Simulation summary

[PBE] cubic Ba2AuAs [Fm-3m]: ρ_calc = 7.05 g/cc, cohesion energy = 3.42 eV per atom
[r2SCAN+U+rVV10] alpha-NaFeO2 [R-3m]: ρ_calc = 4.38 g/cc; vs observed: NaFeO2 (phase not stated): density = 4.05 g/cm³